With r2SCAN meta-GGA, we obtain for tetragonal MgTiNi2Bi2 [P-4m2] a density of 8.85 g/cc, a decomposition energy (negative if stable) of 5 meV per atom and an E_coh per atom of 3.70 eV/atom.

With r2SCAN+U, we obtain for orthorhombic MnVF4 [Cmmm] a density of 3.91 g/cc and a decomposition energy (negative if stable) of 3 meV per atom.

Experimentally, Cs2BaI4 (phase not stated) has a density of 4.5 g/cm³ (Eu-doped). Calculations on tetragonal Cs2BaI4 [I-42d] with r2SCAN meta-GGA yield a density of 4.44 g/cc, a decomposition energy (negative if stable) of 16 meV per atom and an E_coh per atom of 3.11 eV/atom.

Calculations on rhombohedral LiNiF3 [R-3] with r2SCAN+U yield a density of 3.95 g/cc and a decomposition energy (negative if stable) of 19 meV per atom.

Calculations on CsNaSiO3 [R3m] with r2SCAN meta-GGA yield a density of 3.10 g/cc and an E_coh per atom of 4.81 eV/atom.

With DFT (PBE), we obtain for monoclinic Li2Be5H12 [C2] a density of 0.74 g/cc, a decomposition energy (negative if stable) of 23 meV per atom and an E_coh per atom of 2.71 eV/atom.

When SmCrO3 (perovskite, Pnma) is measured, the density is 7.352 g/cm³ (from unit-cell volume). With DFT (PBE), we obtain for orthorhombic samarium chromite [Imma] a density of 7.27 g/cc.

With DFT (PBE), we obtain for TiFeSb [F-43m] a density of 7.06 g/cc, a decomposition energy (negative if stable) of -16 meV per atom, an E_coh per atom of 4.66 eV/atom and a N(EF) of 0.83 per eV per atom.